Task: estimate the DFT-LDA result for LaYAl2 (Fm-3m, No. 225).
Answer: density of states within about 0.2 eV of the Fermi energy 0.388 states/eV per atom

Task: estimate the rMS-RPBEl result for orthorhombic SrCuO2.
Answer: density of states within about 0.2 eV of the Fermi energy 0.168 states/eV per atom

Q: What does v2-sregTM give for FeMn3Ni3 (R3m)?
A: The density of states within about 0.2 eV of the Fermi energy is 1.509 states/eV per atom.

Q: What does r2SCAN meta-GGA give for BaCo2Si (Pmmn, No. 59)?
A: The density of states within about 0.2 eV of the Fermi energy is 0.352 states/eV per atom, the spin polarization near the Fermi level is 13.05 % and the highest spin magnetic moment among all atomic sites is 1.620 μ_B.

Task: estimate the MS-PBEl result for PdPt5 (C2/m, No. 12) (-2.25% uniaxial deformation along [010]).
Answer: density of states within about 0.2 eV of the Fermi energy 1.703 states/eV per atom

Q: What does SCAN+rVV10 give for ZrSi3CGe3 (P3m1)?
A: The density of states within about 0.2 eV of the Fermi energy is 0.057 states/eV per atom.

Task: estimate the DFT (PBEsol) result for YZnGa (Imm2, No. 44).
Answer: density of states within about 0.2 eV of the Fermi energy 0.629 states/eV per atom

Q: What does HISS give for PuPt2 (Fd-3m, No. 227)?
A: The density of states within about 0.2 eV of the Fermi energy is 0.664 states/eV per atom, the spin polarization near the Fermi level is 61.49 % and the highest spin magnetic moment among all atomic sites is 4.984 μ_B.

Task: estimate the DFT (PBEsol) result for Ti3Rh2Cu2Al (Pmm2, No. 25) (in the unit cell of Ti3Co2Cu2Al).
Answer: density of states within about 0.2 eV of the Fermi energy 0.757 states/eV per atom

Q: What does rVV10+SOC give for NbCoSe2 (P-4m2, No. 115) (+2.4% isotropic strain within the (001) plane)?
A: The density of states within about 0.2 eV of the Fermi energy is 0.807 states/eV per atom, the highest spin magnetic moment among all atomic sites is 0.804 μ_B and the largest orbital moment magnitude on any atom is 0.033 μ_B.

Task: estimate the PBEsol+SOC result for MnFeNi4Ga2 (P4/mmm, No. 123) (+3% uniaxial deformation along [001]) (remark: doubtful: the result may owe much to the strain of another method's geometry).
Answer: density of states within about 0.2 eV of the Fermi energy 0.839 states/eV per atom

Task: estimate the MGGAC result for RhSn2 (I4/mcm, No. 140) (-1% isotropic strain within the (001) plane).
Answer: density of states within about 0.2 eV of the Fermi energy 0.379 states/eV per atom